C<sub>3</sub>I<sub>9</sub>Y<sub>8</sub> in C2/m
functional: r²SCAN+rVV10
ω<sub>p</sub>,max: 2.72 eV
plasma frequency ratio (largest/intermediate): 7.1

ClPdSe in P4<sub>2</sub>/mmc
functional: r²SCAN+rVV10
ω<sub>p</sub>,max: 7.67 eV
plasma frequency ratio (largest/intermediate): 7.5

ordered Li<sub>3</sub>Ge<sub>0.5</sub>Si<sub>0.5</sub> in P2<sub>1</sub>/m
functional: r²SCAN+rVV10
ω<sub>p</sub>,max: 4.35 eV
plasma frequency ratio (largest/intermediate): 2.5

Ge<sub>3</sub>Ru<sub>2</sub>Y<sub>3</sub> in Cmcm
functional: r²SCAN+rVV10
ω<sub>p</sub>,max: 2.78 eV
plasma frequency ratio (largest/intermediate): 1.5

C<sub>4</sub>ReSc<sub>2</sub>Zr in Immm
functional: r²SCAN+rVV10
ω<sub>p</sub>,max: 5.36 eV
plasma frequency ratio (largest/intermediate): 1.8